First-principles data

DFT (r2SCAN) gives tetragonal La₆RhZn [I4/mmm, no. 139] a ΔH_f of -0.25 eV per atom.

r²SCAN+rVV10 predicts that monoclinic C₇H₇N₃O₂ [Pc, no. 7] has an electron density-of-states effective mass of 4.6 m_e, an effective density of states in the conduction band at 300 K of 2.5e+20 per cm³, an energy separation to the next conduction band of 0.06 eV, a hole mass of 11 m_e, a m_h* (DOS) of 12 m_e and an effective density of states in the valence band at 300 K of 1.1e+21 per cm³.